Zr on the Mg site in antifluorite Mg2Si (1 out of 32) was studied in PET-OMat-S (machine-learned potential), where its substitution energy E_sub equals 0.00 eV.